Computed values

gas-phase dissociative ionization e⁻ + BMeF → BF + CH3⁺ + 2 e⁻ / PBE0-D3(BJ)//ωB97X-D3(BJ) (remark: not checked against measurements) / thermochemical threshold energy at 0 K: 12.39 eV
YAG (Y3Al5O12) (Ia-3d), Mg on Y's site / DD-RSH-CAM (remark: the carriers may be the host's own; a charge may not be stable; the host's gap may be too wide; this method missed its lab check) / transition level above valence band (+1/0): 1.86 eV / transition level below conduction band (+1/0): 6.22 eV
silver at the Σ5 (310)[001] symmetric tilt grain boundary in fcc rhodium, one solute atom per 0.91 nm² / PBEsol (remark: only its sign in r2SCAN was checked against measurements) / Rice-Wang change in the work of separation per solute atom (negative if embrittling) (solute at its most stable site on either fracture surface): -0.98 eV
amorphous oxide of In and Zn in the atomic ratio 2:1, O atom (bonded to 1 In and 3 Zn at 1.87 to 2.31 Å), defect-free, quenched sample 1 / HSE06 on r²SCAN geometries (remark: such values missed their lab check; a learned potential made the glass) / quadrupole coupling C_Q of ¹⁷O: 2.61 MHz
amorphous oxide with a metal composition of In:Ga:Zn = 1:3:6, Ga atom (neighbours O at 1.79, 1.86, 1.88 and 1.88 Å; nearest metal Zn at 2.83 Å; 2.54 Å from the defect) at interstitial H (charge 0; as H on metal; nearest metals Ga at 1.8 Å, Ga at 2.5 Å, Zn at 2.7 Å, Zn at 3.1 Å and Zn at 3.3 Å) / r2SCAN (remark: a learned potential made the glass; this form is never the stable one in HSE06) / net s spin on the atom (in its PAW sphere): -0.002 electrons / net p spin on the atom (in its PAW sphere): -0.003 electrons / net d spin on the atom (in its PAW sphere): 0.001 electrons
two-atom system of uncharged As and Tc in free space, lowest electronic state found, spin-unrestricted / scalar-relativistic LDA (remark: unlike r2SCAN's) / net number of unpaired spins (0.3 Å apart): 2 / net number of unpaired spins (0.5 Å apart): 0.00 / net number of unpaired spins (1.3 Å apart): 0.00 / net number of unpaired spins (2 Å apart): 2 / net number of unpaired spins (2.2 Å apart): 2
Cl substituting for Co at the Σ3 (112)[1-10] symmetric tilt grain boundary in fluorite CoSi2, 0.96 solute atoms per nm² / r2SCAN (remark: not checked against measurements) / segregation energy from the same sort of site in bulk CoSi2 (negative if bound) (most stable site): -0.53 eV
H at the Σ3 (112)[1-10] symmetric tilt grain boundary of bcc W, one solute atom per 0.74 nm² / RPBE (remark: only its sign in r2SCAN was checked against measurements) / Rice-Wang change in the work of separation per solute atom (negative if embrittling) (solute at its most stable site on either fracture surface): -1.31 eV
Ge(001)-(2×1) with no spectator adsorbates around the reaction site, reaction H* + Cl* → HCl(g) (recombinative desorption) at the two atoms of one dimer (Ge-H and Sn-Cl), 2.56 nm² cell / r²SCAN+rVV10 (remark: this method missed its lab check on barriers; the reference surface relaxed to a lower form) / activation barrier: 1.60 eV / reverse barrier (from the adsorbed products): 0.05 eV / overall barrier (largest rise from any state to a later one, desorption included): 1.79 eV
GeClBr2 + Br⁺ + 2e⁻ channel in the electron ionization of gas-phase GeClBr3 / CCSD(T)//ωB97X-D3(BJ) (remark: not checked against measurements) / thermochemical threshold energy at 0 K: 14.80 eV
ion-pair production in the gas phase (e + ClCO → CO⁺ + Cl⁻ + e) / ωB97M-V//ωB97X-D3(BJ) (remark: not checked against measurements) / thermochemical threshold energy at 0 K: 10.92 eV
Σ59 (7-13)[11-2] symmetric tilt grain boundary in fcc Al / r²SCAN + Landauer transport (remark: this method missed its lab check) / specific resistance: 0.356 fΩ m² / mean electron reflection probability: 33.6 % / Landauer conductance per area: 0.9457 ×10¹⁵ S/m²
the gas-phase reaction Mg(iPr-amd)2 + NH3 → Mg(NH2)(iPr-amd) + HiPr-amd, iPr-amd: N,N'-diisopropylacetamidinato / ωB97M(2)//PBE0-D3(BJ) (remark: not checked against measurements) / reaction enthalpy at 298 K: 118.8 kJ/mol
vitreous SiO2, reaction Si-O + NH3 → Si-NH2 + H-O of one molecule with one Si-O bond, at one 1.61 Å bond picked as typical, with the attacked Si bonded to 4 O, and the leaving O to 2 Si at an angle of 158° to the bond / PBE0-D3(BJ) on r²SCAN+rVV10 geometries (remark: a learned potential made the glass) / calculated gap of the cell at Γ (before the molecule comes): 8.24 eV / calculated gap of the cell at Γ (with the molecule beside it, before it reacts): 7.85 eV / calculated gap of the cell at Γ (at the transition state): 7.11 eV / calculated gap of the cell at Γ (in the product): 7.10 eV
MoF6/Mo(110) / detailed balance with unit sticking on r²SCAN+rVV10//rev-vdW-DF2 (remark: the same calculation in rev-vdW-DF2 missed its lab check on binding energies; an adsorbed state has a lower form, perhaps behind a barrier) / log10 of the desorption rate constant in s⁻¹ (200 °C): -20.0 / log10 of the desorption rate constant in s⁻¹ (300 °C): -13.9 / log10 of the desorption rate constant in s⁻¹ (400 °C): -9.7
amorphous oxide of Ga and Zn in the atomic ratio 1:1, Zn atom (neighbours O at 2.00, 2.01, 2.02, 2.19 and 2.45 Å; H at 1.72 Å; nearest metal Ga at 2.95 Å; 1.72 Å from the defect) at interstitial H (charge 0; as H on metal; nearest metals Zn at 1.7 Å, Zn at 1.8 Å, Ga at 3.2 Å, Ga at 3.3 Å and Ga at 3.3 Å) / LAK on r²SCAN geometries (remark: a learned potential made the glass; the structure isn't a minimum in HSE06; this form is never the stable one in HSE06) / net s spin on the atom (in its PAW sphere): -0.009 electrons / net p spin on the atom (in its PAW sphere): -0.003 electrons / net d spin on the atom (in its PAW sphere): 0.099 electrons
reaction of NH2* with O* to form NH* and OH* on Si-terminated C49-TiSi2(021) (cell with a < c < b) / rev-vdW-DF2 / N-H distance in the transition state (breaking bond): 1.50 Å / H-O distance in the transition state (forming bond): 1.13 Å / magnitude of the transition state's imaginary frequency (rigid slab): 579 cm-1 / net Bader charge on the adsorbate in the transition state: -2.10 e / zero-point correction to the forward barrier: -0.13 eV
MgO (Fm-3m), Mg-site Cu, in its lowest form at each charge / DD-r²SCAN (remark: the supercell may bias an open shell's anisotropy; not checked against measurements) / isotropic principal value of the elastic dipole (positive if it expands the crystal) (charge +1, Fermi level at the valence band top): -2.0 eV
a Si dangling bond (backed by three C) with P in place of the Si near the interface of SiO2 on the polar faces of 4H-SiC, 0.8 Å into the 4H-SiC from interface 1, the Si face, (0001), of 4H-SiC against SiO2 / HSE06 (remark: one site in one model) / net spin moment (charge state +2): 0.00 μB / length of the P atom's shortest bond, to C (charge state +2): 1.735 Å / intrinsic atomic orbital (IAO) charge of the P atom (charge state +2): 1.28 e
vitreous InGaZnO4, reaction Ga-O + H2 → Ga-H + H-O of one molecule with one Ga-O bond, mean over 3 typical bonds / PBE0-D3(BJ) on r²SCAN+rVV10 geometries (remark: the same calculation in r2SCAN+rVV10 missed its lab check on reaction energies; a learned potential made the glass; the search is unsure in glasses with a metal; reducing the cations instead may be far more favourable; at some sites the attacked bond doesn't fully break) / reaction energy (from the free gas and the empty glass, negative if favourable): 0.85 eV
the gas-phase dissociation NsBu2 → CH3CH2CH(CH3)NC(CH3)CH2CH3 + H, parent molecule: di-sec-butylaminyl radical / r²SCAN-D4//ωB97X-D3(BJ) (remark: not checked against measurements) / bond dissociation energy at 0 K: 1.36 eV
clean InP(110) slab, Hf atom (in Cl3Hf; bonded to 3 Cl, and to P of the surface) of the adsorbed product of the step HfCl4 → HfCl3* + Cl*, coverage 0.68 per nm² / HSE06 ΔSCF on r²SCAN+rVV10 geometries (remark: its lab check passed, but had no case like this; its calibration, in a metal, may not carry over; the product may have lower forms; less sure, as electrons probably drifted into a level that the hole pulls down; less sure for a transition metal in a compound) / core-level Hf 4f7/2 binding energy (from the vacuum level of the adsorbate-free surface, calibrated to one measured line): 22.17 eV
gas-phase electron-impact dissociative ionization Mo(SiH3)F5 + e⁻ → Mo(SiH3)F4⁺ (rearranged) + F + 2e⁻ / r²SCAN-D4//ωB97X-D3(BJ) (remark: not checked against measurements) / thermochemical threshold energy at 0 K: 11.59 eV
AlCo (Pm-3m), freestanding (110) thin film (t = 0.2 nm), 1 atomic layer / PBEsol / density of states at the Fermi level: 1.60 states/(eV atom)